Computed values

Task: estimate the MACE-MPA-0 (machine-learned potential) result for intermetallic Ir3Pt in Pm-3m.
Answer: longitudinal wave velocity of the polycrystalline aggregate 5.255 km s⁻¹, transverse acoustic velocity vT in polycrystalline form 2.803 km s⁻¹ and θD^el 381.5 K

Task: estimate the LDA result for ordered Cd0.5Zn0.5O in P4/mmm.
Answer: electronic density of states near the Fermi level (within about 0.2 eV) 0.080 states/eV per atom

Q: What does rSCAN give for GeSiCSn in Pmm2?
A: The electronic density of states near the Fermi level (within about 0.2 eV) is 0.247 states/eV per atom and the average electron speed at the Fermi level is 8.854 10⁵ m/s.

Q: What does LDA give for the titanium molybdenum nitride TiMoN2 in P6_3/mmc ((0001) plane strained biaxially by +1%)?
A: The lattice parameter a is 2.846 angstrom, the lattice constant c is 10.94 angstrom, the theoretical density is 7.439 g/cc, the mean nearest-neighbour distance is 2.133 angstrom, the shortest Ti–neighbor distance in the first coordination shell is 2.147 angstrom and the maximum distance from Ti to its first-shell neighbors is 2.147 angstrom.

Task: estimate the HSE06@PBE result for smithsonite (ZnCO3).
Answer: computed band-gap energy 5.67 eV

Task: estimate the r²SCAN result for the magnesium indium antimonide Mg4InSb in R-3m (remark: doubtful).
Answer: electronic density of states near the Fermi level (within about 0.2 eV) 0.196 states/eV per atom

Q: What does PBEsol0 give for ScGa2AlO6 in R3 (-1% biaxial strain in the (0001) plane)?
A: The computed lowest direct band-gap energy E_dir is 6.951 eV.

Q: What does SCAN give for the manganese oxide MnO in R-3m (-2% uniaxial deformation along [11-20])?
A: The electron effective mass is 0.33 mₑ.

Q: What does PBE+D3(BJ) give for TaNbS4 in P-3m1 (+1.2% uniaxial strain along [1-100])?
A: The electronic density of states near the Fermi level (within about 0.4 eV) is 0.479 states/eV per atom, the strain energy is 1.193 meV atom⁻¹ and the uniaxial stress (tension positive) is 1.889 GPa.

Task: estimate the GGA-PBEsol result for a sheet of HfSnS2Se2.
Answer: work function 6.11 eV

Q: What does GGA-PBEsol give for the magnesium zinc oxide Mg5Zn2O7 in C2/m (+4.5% uniaxial deformation along [010])?
A: The direction-averaged hole mass mh (harmonic mean) is 2.171 mₑ, the strain energy is 10.76 meV atom⁻¹ and the uniaxial stress (tension positive) is 7.543 GPa.

Q: What does GFN1-xTB (tight binding) give for ordered Ge0.75Si0.25 in P3m1 (+4.5% shear, axes [0001] and [11-20]) (remark: without LO-TO splitting)?
A: The top zone-centre optical mode is 329 cm⁻¹.